First-principles data

r²SCAN on HSE06 geometries gives Si on B's site next to a vacancy of N in BN in F-43m (charge 0, spin 1, about C3v symmetry, nucleus: B with 3 N at 1.54 to 1.56 Å and 1 Si at 2.18 Å, 2.18 Å from the atom with the most spin, mean of 3 alike) a quadrupole coupling eQVzz/h of ¹¹B of 0.46 MHz and a net spin on the atom (in its Voronoi cell) of 0.359 electrons.